{"formula": "non-crystalline In–Ga–Zn oxide with [In]:[Ga]:[Zn] = 3:2:1", "case": "Ga atom (bonded to 5 O; 3.59 Å from the defect) at interstitial H (charge +1; as a hydroxyl; nearest metals Zn at 2.3 Å, In at 2.4 Å, In at 2.6 Å, In at 2.7 Å and In at 3.5 Å)", "xc": "r2SCAN meta-GGA", "remark": "such values missed their lab check; a learned potential made the glass; the sign means little, as η is near 1", "⁷¹Ga QCC (C_Q) [MHz]": 5.8, "EFG tensor asymmetry": 0.99}